First-principles data

Task: estimate the DFT (r2SCAN) result for an In atom (neighbours O at 2.10, 2.16, 2.17, 2.19 and 2.22 Å; nearest metal Zn at 2.94 Å; 4.79 Å from the defect) at an O vacancy (charge +1; the missing O was bonded to 3 In and 1 Ga; nearest metals In at 1.6 Å, Ga at 2.0 Å, In at 2.5 Å, In at 2.7 Å and Zn at 3.3 Å) in amorphous oxide with a metal composition of In:Ga:Zn = 3:2:1 (remark: a learned potential made the glass; it may ionize in a larger cell; this form is never the stable one in HSE06).
Answer: local s spin magnetization inside the PAW sphere 0.009 electrons, p-electron spin moment of the atom within its PAW sphere 0.001 electrons and d contribution to the atomic spin moment inside the PAW sphere 0.000 electrons

Q: What does LAK on r2SCAN geometries give for an O atom (neighbours Zn at 2.03 Å (which has 4 O), In at 2.14 Å (3 O), In at 2.17 Å (5 O), In at 2.21 Å (6 O); 3.26 Å from the defect) at an O vacancy holding one H (charge 0; as H on metal; the missing O was bonded to 2 In and 2 Zn; nearest metals In at 2.0 Å, Zn at 2.0 Å, In at 2.2 Å, Zn at 2.7 Å and Ga at 3.6 Å) in amorphous oxide with a metal composition of In:Ga:Zn = 5:1:6 (remark: a learned potential made the glass; this form is never the stable one in HSE06)?
A: The local s spin magnetization inside the PAW sphere is 0.005 electrons and the p-electron spin moment of the atom within its PAW sphere is 0.047 electrons.

Task: estimate the LAK on r2SCAN geometries result for a Ga atom (neighbours O at 1.80, 1.84, 1.85 and 1.88 Å; nearest metal Ga at 3.09 Å; 4.49 Å from the defect) at an O vacancy holding one H (charge 0; as H on metal; the missing O was bonded to 3 Ga; nearest metals Ga at 1.7 Å, Ga at 1.9 Å, Ga at 2.1 Å, Ga at 3.4 Å and Ga at 3.5 Å) in amorphous Ga-Zn-O with Ga:Zn = 5:1 (remark: a learned potential made the glass; it may ionize in a larger cell; this form is never the stable one in HSE06).
Answer: local s spin magnetization inside the PAW sphere 0.010 electrons, p-electron spin moment of the atom within its PAW sphere 0.007 electrons and d contribution to the atomic spin moment inside the PAW sphere 0.001 electrons

Q: What does LAK on r2SCAN geometries give for an O atom (neighbours Zn at 1.89 Å (which has 2 O), Zn at 1.99 Å (4 O), Zn at 2.06 Å (4 O), In at 2.11 Å (5 O); 2.77 Å from the defect) at an O vacancy holding one H (charge 0; as H on metal; the missing O was bonded to 1 In and 3 Zn; nearest metals Zn at 2.0 Å, Zn at 2.2 Å, Zn at 2.3 Å, In at 2.4 Å and Zn at 2.7 Å) in amorphous In-Zn-O with In:Zn = 1:2 (remark: a learned potential made the glass; it may ionize in a larger cell; this form is never the stable one in HSE06)?
A: The local s spin magnetization inside the PAW sphere is 0.008 electrons and the p-electron spin moment of the atom within its PAW sphere is 0.078 electrons.

Q: What does LAK on r2SCAN geometries give for a Zn atom (neighbours O at 1.95, 1.98, 1.98 and 1.99 Å; H at 1.94 Å; nearest metal Ga at 2.95 Å; 1.94 Å from the defect) at interstitial H (charge 0; as H on metal; nearest metals Zn at 1.8 Å, Zn at 1.9 Å, Ga at 2.5 Å, Zn at 2.8 Å and Ga at 3.2 Å) in InGaZnO4 quenched into the amorphous state at 3 K ps⁻¹ (remark: a learned potential made the glass; the structure isn't a minimum in HSE06; this form is never the stable one in HSE06)?
A: The local s spin magnetization inside the PAW sphere is -0.006 electrons, the p-electron spin moment of the atom within its PAW sphere is -0.002 electrons and the d contribution to the atomic spin moment inside the PAW sphere is 0.060 electrons.

Task: estimate the HSE06 on r2SCAN geometries result for an O atom (neighbours Ga at 1.78 Å (which has 3 O), Ga at 1.90 Å (5 O), In at 2.20 Å (5 O); 2.95 Å from the defect) at an O vacancy (charge +1; the missing O was bonded to 1 In and 2 Ga; nearest metals Ga at 1.5 Å, Ga at 1.8 Å, In at 2.2 Å, Ga at 3.4 Å and In at 3.4 Å) in amorphous oxide with a metal composition of In:Ga:Zn = 1:4:1 (remark: a learned potential made the glass; this form is never the stable one in HSE06).
Answer: local s spin magnetization inside the PAW sphere 0.004 electrons and p-electron spin moment of the atom within its PAW sphere 0.070 electrons

Task: estimate the HSE06 on r2SCAN geometries result for an O atom (neighbours Ga at 1.86 Å (which has 4 O), Zn at 2.06 Å (5 O), Zn at 2.07 Å (4 O), Zn at 2.08 Å (4 O); 2.87 Å from the defect) at an O vacancy (charge +1; the missing O was bonded to 3 Zn; nearest metals Zn at 1.9 Å, Zn at 1.9 Å, Zn at 2.5 Å, Zn at 3.0 Å and Zn at 3.0 Å) in amorphous oxide with a metal composition of In:Ga:Zn = 1:1:4 (remark: a learned potential made the glass; it may ionize in a larger cell; this form is never the stable one in HSE06).
Answer: local s spin magnetization inside the PAW sphere 0.005 electrons and p-electron spin moment of the atom within its PAW sphere 0.030 electrons

Q: What does HSE06 on r2SCAN geometries give for an H atom (neighbours Zn at 1.65 Å (which has 3 O), Zn at 1.82 Å (4 O), In at 2.43 Å (5 O); nearest O at 2.50 and 2.65 Å) at an O vacancy holding one H (charge 0; as H on metal; the missing O was bonded to 1 In, 1 Ga and 1 Zn; nearest metals Zn at 1.8 Å, Ga at 1.8 Å, In at 2.5 Å, Ga at 3.1 Å and Zn at 3.2 Å) in amorphous oxide with a metal composition of In:Ga:Zn = 1:3:2 (remark: a learned potential made the glass; this form is never the stable one in HSE06)?
A: The local s spin magnetization inside the PAW sphere is 0.026 electrons.

Task: estimate the LAK on r2SCAN geometries result for a Ga atom (neighbours O at 1.82, 1.84 and 1.86 Å; nearest metal Ga at 2.91 Å; 1.68 Å from the defect) with the most spin in its sphere at an O vacancy (charge +1; the missing O was bonded to 2 Ga and 1 Zn; nearest metals Ga at 1.7 Å, Ga at 1.8 Å, Zn at 2.2 Å, Zn at 3.0 Å and Ga at 3.0 Å) in amorphous Ga-Zn-O with Ga:Zn = 2:1 (remark: a learned potential made the glass; this form is never the stable one in HSE06).
Answer: local s spin magnetization inside the PAW sphere 0.078 electrons, p-electron spin moment of the atom within its PAW sphere 0.096 electrons and d contribution to the atomic spin moment inside the PAW sphere 0.008 electrons

Q: What does LAK on r2SCAN geometries give for a Zn atom (neighbours O at 1.92, 1.97, 2.01 and 2.06 Å; nearest metal Zn at 2.76 Å; 4.6 Å from the defect) at an O vacancy (charge +1; the missing O was bonded to 1 Ga and 2 Zn; nearest metals Ga at 1.7 Å, Zn at 1.9 Å, Zn at 2.0 Å, Ga at 3.1 Å and Zn at 3.2 Å) in amorphous Ga-Zn-O with Ga:Zn = 1:5 (remark: a learned potential made the glass; this form is never the stable one in HSE06)?
A: The local s spin magnetization inside the PAW sphere is 0.002 electrons, the p-electron spin moment of the atom within its PAW sphere is 0.003 electrons and the d contribution to the atomic spin moment inside the PAW sphere is 0.003 electrons.

Q: What does HSE06 on r2SCAN geometries give for an In atom (neighbours O at 2.12, 2.12, 2.16, 2.24, 2.27 and 2.38 Å; nearest metal In at 3.18 Å; 6.56 Å from the defect) at an O vacancy holding one H (charge 0; as H on metal; the missing O was bonded to 2 In and 1 Ga; nearest metals Ga at 1.9 Å, In at 2.2 Å, In at 2.3 Å, In at 3.4 Å and In at 3.5 Å) in amorphous In-Ga-O with In:Ga = 2:1 (remark: a learned potential made the glass; this form is never the stable one in HSE06)?
A: The local s spin magnetization inside the PAW sphere is 0.002 electrons, the p-electron spin moment of the atom within its PAW sphere is 0.001 electrons and the d contribution to the atomic spin moment inside the PAW sphere is 0.001 electrons.

Q: What does LAK on r2SCAN geometries give for an O atom (neighbours Ga at 1.88 Å (which has 3 O), In at 2.17 Å (5 O), In at 2.18 Å (6 O), Zn at 2.44 Å (6 O); 3.19 Å from the defect) at an O vacancy holding one H (charge 0; as H on metal; the missing O was bonded to 3 In and 1 Ga; nearest metals Ga at 1.8 Å, In at 2.4 Å, In at 2.5 Å, In at 2.6 Å and Ga at 3.4 Å) in amorphous oxide with a metal composition of In:Ga:Zn = 2:1:2 (remark: a learned potential made the glass; it may ionize in a larger cell; this form is never the stable one in HSE06)?
A: The local s spin magnetization inside the PAW sphere is 0.006 electrons and the p-electron spin moment of the atom within its PAW sphere is 0.058 electrons.

Q: What does HSE06 on r2SCAN geometries give for an In atom (neighbours O at 2.21, 2.27, 2.27, 2.29, 2.30, 2.33 and 2.34 Å; nearest metal Zn at 2.93 Å; 4.65 Å from the defect) at an O vacancy (charge +1; the missing O was bonded to 1 In and 3 Zn; nearest metals In at 1.7 Å, Zn at 2.2 Å, Zn at 2.4 Å, Zn at 2.9 Å and Zn at 3.3 Å) in amorphous In-Zn-O with In:Zn = 1:1 (remark: a learned potential made the glass; it may ionize in a larger cell; this form is never the stable one in HSE06)?
A: The local s spin magnetization inside the PAW sphere is 0.002 electrons, the p-electron spin moment of the atom within its PAW sphere is 0.000 electrons and the d contribution to the atomic spin moment inside the PAW sphere is 0.000 electrons.

Task: estimate the DFT (r2SCAN) result for an O atom (neighbours Ga at 1.91 Å (which has 4 O), Zn at 1.93 Å (3 O), Zn at 2.01 Å (4 O); 3.32 Å from the defect) at an O vacancy (charge +1; the missing O was bonded to 1 In, 1 Ga and 2 Zn; nearest metals Zn at 1.7 Å, Zn at 2.0 Å, In at 2.3 Å, Ga at 2.9 Å and Ga at 3.7 Å) in amorphous oxide with a metal composition of In:Ga:Zn = 1:1:2 (remark: a learned potential made the glass; this form is never the stable one in HSE06).
Answer: local s spin magnetization inside the PAW sphere 0.003 electrons and p-electron spin moment of the atom within its PAW sphere 0.041 electrons

Q: What does DFT (r2SCAN) give for a Ga atom (neighbours O at 1.83, 1.88 and 1.90 Å; H at 1.61 Å; nearest metal Zn at 2.86 Å; 1.61 Å from the defect) at an O vacancy holding one H (charge 0; as H on metal; the missing O was bonded to 2 Ga and 2 Zn; nearest metals Ga at 1.8 Å, Ga at 1.8 Å, Zn at 2.3 Å, Zn at 2.3 Å and Zn at 3.5 Å) in amorphous Ga-Zn-O with Ga:Zn = 1:1 (remark: a learned potential made the glass; this form is never the stable one in HSE06)?
A: The local s spin magnetization inside the PAW sphere is -0.001 electrons, the p-electron spin moment of the atom within its PAW sphere is 0.008 electrons and the d contribution to the atomic spin moment inside the PAW sphere is 0.005 electrons.

Q: What does DFT (r2SCAN) give for an O atom (neighbours Ga at 2.06 Å (which has 4 O), In at 2.09 Å (4 O), In at 2.20 Å (6 O), In at 2.63 Å (6 O); 2.82 Å from the defect) at an O vacancy (charge +1; the missing O was bonded to 3 In and 1 Ga; nearest metals Ga at 1.7 Å, In at 1.9 Å, In at 2.4 Å, In at 3.2 Å and Ga at 3.4 Å) in amorphous In-Ga oxide (In:Ga = 3:1) (remark: a learned potential made the glass; it may ionize in a larger cell; this form is never the stable one in HSE06)?
A: The local s spin magnetization inside the PAW sphere is 0.014 electrons and the p-electron spin moment of the atom within its PAW sphere is 0.064 electrons.